DFT (r2SCAN) predicts that K₂Ta₄O₁₁ in R3̄c has a splitting of the top two valence bands of 0.00 eV.

DFT (r2SCAN) gives GeVSe4 in P2/m an average vanadium spin moment with its induced spin polarisation included of 1.05 μ_B.